DFT results

Task: estimate the a collision-limit estimate on ωB97M(2)//PBE0-D3(BJ) result for the gas-phase reaction HfCl(NMe2)3 → HfCl(NMe2)2 + NMe2 (remark: not checked against measurements).
Answer: log10 of an upper bound on the high-pressure rate constant in s⁻¹ (200 °C) -24.9, log10 of an upper bound on the high-pressure rate constant in s⁻¹ (300 °C) -17.1 and log10 of an upper bound on the high-pressure rate constant in s⁻¹ (400 °C) -11.5

Task: estimate the a collision-limit estimate on ωB97M(2)//PBE0-D3(BJ) result for the gas-phase reaction SeMe(NHtBu) → SeMe + NHtBu (remark: not checked against measurements).
Answer: log10 of an upper bound on the high-pressure rate constant in s⁻¹ (200 °C) -6.8, log10 of an upper bound on the high-pressure rate constant in s⁻¹ (300 °C) -2.3 and log10 of an upper bound on the high-pressure rate constant in s⁻¹ (400 °C) 0.9

Q: What does a collision-limit estimate on ωB97M-V//PBE0-D3(BJ) give for the gas-phase reaction B(tBu)Cl2 → BCl2 + tBu (remark: not checked against measurements)?
A: The log10 of an upper bound on the high-pressure rate constant in s⁻¹ (200 °C) is -25.4, the log10 of an upper bound on the high-pressure rate constant in s⁻¹ (300 °C) is -17.5 and the log10 of an upper bound on the high-pressure rate constant in s⁻¹ (400 °C) is -12.0.

Q: What does a collision-limit estimate on PBE0-D3(BJ) give for the gas-phase reaction CoCp(cod) → Co(cod) + Cp (cod: 1,5-cyclooctadiene) (remark: not checked against measurements)?
A: The log10 of an upper bound on the high-pressure rate constant in s⁻¹ (200 °C) is -19.5, the log10 of an upper bound on the high-pressure rate constant in s⁻¹ (300 °C) is -12.5 and the log10 of an upper bound on the high-pressure rate constant in s⁻¹ (400 °C) is -7.6.

Q: What does a collision-limit estimate on r2SCAN-D4//PBE0-D3(BJ) give for the gas-phase reaction Rh(Me-amd)(C2H4)2 → Rh(Me-amd)(C2H4) + C2H4 (Me-amd: N,N'-dimethylacetamidinato) (remark: not checked against measurements)?
A: The log10 of an upper bound on the high-pressure rate constant in s⁻¹ (200 °C) is -0.8, the log10 of an upper bound on the high-pressure rate constant in s⁻¹ (300 °C) is 2.5 and the log10 of an upper bound on the high-pressure rate constant in s⁻¹ (400 °C) is 4.9.

Task: estimate the a collision-limit estimate on r2SCAN-D4//PBE0-D3(BJ) result for the gas-phase reaction S(NMe2) → S + NMe2 (remark: not checked against measurements).
Answer: log10 of an upper bound on the high-pressure rate constant in s⁻¹ (200 °C) -17.2, log10 of an upper bound on the high-pressure rate constant in s⁻¹ (300 °C) -11.2 and log10 of an upper bound on the high-pressure rate constant in s⁻¹ (400 °C) -7.0

Task: estimate the a collision-limit estimate on r2SCAN-D4//PBE0-D3(BJ) result for the gas-phase reaction Ti(NMe2)3(hmds) → Ti(NMe2)3 + hmds (hmds: bis(trimethylsilyl)amido) (remark: not checked against measurements).
Answer: log10 of an upper bound on the high-pressure rate constant in s⁻¹ (200 °C) -22.2, log10 of an upper bound on the high-pressure rate constant in s⁻¹ (300 °C) -14.5 and log10 of an upper bound on the high-pressure rate constant in s⁻¹ (400 °C) -9.2

Task: estimate the a collision-limit estimate on PBE0-D3(BJ) result for the gas-phase reaction Ge(NMe2)(OH)3 → Ge(OH)3 + NMe2 (remark: not checked against measurements).
Answer: log10 of an upper bound on the high-pressure rate constant in s⁻¹ (200 °C) -13.2, log10 of an upper bound on the high-pressure rate constant in s⁻¹ (300 °C) -7.5 and log10 of an upper bound on the high-pressure rate constant in s⁻¹ (400 °C) -3.5

Task: estimate the a collision-limit estimate on r2SCAN-D4//PBE0-D3(BJ) result for the gas-phase reaction Si(OMe)3(SH) → Si(OMe)3 + SH (remark: not checked against measurements).
Answer: log10 of an upper bound on the high-pressure rate constant in s⁻¹ (200 °C) -24.9, log10 of an upper bound on the high-pressure rate constant in s⁻¹ (300 °C) -17.5 and log10 of an upper bound on the high-pressure rate constant in s⁻¹ (400 °C) -12.3

Q: What does a collision-limit estimate on CCSD(T)//PBE0-D3(BJ) give for the gas-phase reaction SiCl2(C2H4) → SiCl2 + C2H4 (remark: not checked against measurements)?
A: The log10 of an upper bound on the high-pressure rate constant in s⁻¹ (200 °C) is 8.4, the log10 of an upper bound on the high-pressure rate constant in s⁻¹ (300 °C) is 10.2 and the log10 of an upper bound on the high-pressure rate constant in s⁻¹ (400 °C) is 11.3.

Q: What does a collision-limit estimate on CCSD(T)//PBE0-D3(BJ) give for the gas-phase reaction Ag(NEt2) → Ag + NEt2 (remark: not checked against measurements)?
A: The log10 of an upper bound on the high-pressure rate constant in s⁻¹ (200 °C) is 1.1, the log10 of an upper bound on the high-pressure rate constant in s⁻¹ (300 °C) is 3.8 and the log10 of an upper bound on the high-pressure rate constant in s⁻¹ (400 °C) is 5.6.

Task: estimate the a collision-limit estimate on ωB97M(2)//PBE0-D3(BJ) result for the gas-phase reaction Sb(NMe2)2 → Sb(NMe2) + NMe2 (remark: not checked against measurements; a ground state's spin is unsure).
Answer: log10 of an upper bound on the high-pressure rate constant in s⁻¹ (200 °C) -3.8, log10 of an upper bound on the high-pressure rate constant in s⁻¹ (300 °C) 0.2 and log10 of an upper bound on the high-pressure rate constant in s⁻¹ (400 °C) 3.1

Q: What does a collision-limit estimate on PBE0-D3(BJ) give for the gas-phase reaction HfCl3(NHtBu) → HfCl3 + NHtBu (remark: not checked against measurements)?
A: The log10 of an upper bound on the high-pressure rate constant in s⁻¹ (200 °C) is -26.8, the log10 of an upper bound on the high-pressure rate constant in s⁻¹ (300 °C) is -18.7 and the log10 of an upper bound on the high-pressure rate constant in s⁻¹ (400 °C) is -13.0.

Task: estimate the a collision-limit estimate on ωB97M(2)//PBE0-D3(BJ) result for the gas-phase reaction Ru(EtCp)(dmpd) → Ru(dmpd) + EtCp (dmpd: 2,4-dimethylpentadienyl) (remark: not checked against measurements; far from the other functionals).
Answer: log10 of an upper bound on the high-pressure rate constant in s⁻¹ (200 °C) -41.7, log10 of an upper bound on the high-pressure rate constant in s⁻¹ (300 °C) -30.6 and log10 of an upper bound on the high-pressure rate constant in s⁻¹ (400 °C) -22.8

Task: estimate the a collision-limit estimate on PBE0-D3(BJ) result for the gas-phase reaction GeBr → Ge + Br (remark: not checked against measurements).
Answer: log10 of an upper bound on the high-pressure rate constant in s⁻¹ (200 °C) -23.1, log10 of an upper bound on the high-pressure rate constant in s⁻¹ (300 °C) -16.6 and log10 of an upper bound on the high-pressure rate constant in s⁻¹ (400 °C) -12.0

Q: What does a collision-limit estimate on PBE0-D3(BJ) give for the gas-phase reaction [Lu(NH2)3]2 → 2 Lu(NH2)3 (remark: not checked against measurements)?
A: The log10 of an upper bound on the high-pressure rate constant in s⁻¹ (200 °C) is -9.7, the log10 of an upper bound on the high-pressure rate constant in s⁻¹ (300 °C) is -4.5 and the log10 of an upper bound on the high-pressure rate constant in s⁻¹ (400 °C) is -0.8.

Task: estimate the a collision-limit estimate on PBE0-D3(BJ) result for the gas-phase reaction W(CO)5(thf) → W(CO)5 + THF (thf: tetrahydrofuran) (remark: not checked against measurements).
Answer: log10 of an upper bound on the high-pressure rate constant in s⁻¹ (200 °C) 5.6, log10 of an upper bound on the high-pressure rate constant in s⁻¹ (300 °C) 7.9 and log10 of an upper bound on the high-pressure rate constant in s⁻¹ (400 °C) 9.5

Q: What does a collision-limit estimate on r2SCAN-D4//PBE0-D3(BJ) give for the gas-phase reaction Si(NMe2)3(iPr-amd) → Si(NMe2)3 + iPr-amd (iPr-amd: N,N'-diisopropylacetamidinato) (remark: not checked against measurements)?
A: The log10 of an upper bound on the high-pressure rate constant in s⁻¹ (200 °C) is -17.3, the log10 of an upper bound on the high-pressure rate constant in s⁻¹ (300 °C) is -10.4 and the log10 of an upper bound on the high-pressure rate constant in s⁻¹ (400 °C) is -5.6.

Q: What does a collision-limit estimate on ωB97M(2)//PBE0-D3(BJ) give for the gas-phase reaction VOI3 → VOI2 + I (remark: not checked against measurements)?
A: The log10 of an upper bound on the high-pressure rate constant in s⁻¹ (200 °C) is -9.5, the log10 of an upper bound on the high-pressure rate constant in s⁻¹ (300 °C) is -4.8 and the log10 of an upper bound on the high-pressure rate constant in s⁻¹ (400 °C) is -1.6.

Q: What does a collision-limit estimate on CCSD(T)//PBE0-D3(BJ) give for the gas-phase reaction GeH3(NiPr2) → GeH3 + NiPr2 (remark: not checked against measurements)?
A: The log10 of an upper bound on the high-pressure rate constant in s⁻¹ (200 °C) is -13.2, the log10 of an upper bound on the high-pressure rate constant in s⁻¹ (300 °C) is -7.7 and the log10 of an upper bound on the high-pressure rate constant in s⁻¹ (400 °C) is -3.7.

Task: estimate the a collision-limit estimate on CCSD(T)//PBE0-D3(BJ) result for the gas-phase reaction Sb(OEt)3 → Sb(OEt)2 + OEt (remark: not checked against measurements).
Answer: log10 of an upper bound on the high-pressure rate constant in s⁻¹ (200 °C) -16.3, log10 of an upper bound on the high-pressure rate constant in s⁻¹ (300 °C) -10.0 and log10 of an upper bound on the high-pressure rate constant in s⁻¹ (400 °C) -5.6

Q: What does a collision-limit estimate on ωB97M(2)//PBE0-D3(BJ) give for the gas-phase reaction Cu(acac)(CNMe) → Cu(acac) + CNMe (CNMe: methyl isocyanide, acac: acetylacetonato) (remark: not checked against measurements)?
A: The log10 of an upper bound on the high-pressure rate constant in s⁻¹ (200 °C) is -3.5, the log10 of an upper bound on the high-pressure rate constant in s⁻¹ (300 °C) is 0.3 and the log10 of an upper bound on the high-pressure rate constant in s⁻¹ (400 °C) is 2.9.

Task: estimate the a collision-limit estimate on r2SCAN-D4//PBE0-D3(BJ) result for the gas-phase reaction PF4 → PF3 + F (remark: not checked against measurements).
Answer: log10 of an upper bound on the high-pressure rate constant in s⁻¹ (200 °C) -12.5, log10 of an upper bound on the high-pressure rate constant in s⁻¹ (300 °C) -7.4 and log10 of an upper bound on the high-pressure rate constant in s⁻¹ (400 °C) -3.9

Q: What does a collision-limit estimate on ωB97M-V//PBE0-D3(BJ) give for the gas-phase reaction WCl5(OiPr) → WCl5 + OiPr (remark: not checked against measurements; unsure, as CCSD(T) disagrees; spin-orbit coupling is treated only roughly)?
A: The log10 of an upper bound on the high-pressure rate constant in s⁻¹ (200 °C) is -9.3, the log10 of an upper bound on the high-pressure rate constant in s⁻¹ (300 °C) is -4.3 and the log10 of an upper bound on the high-pressure rate constant in s⁻¹ (400 °C) is -0.9.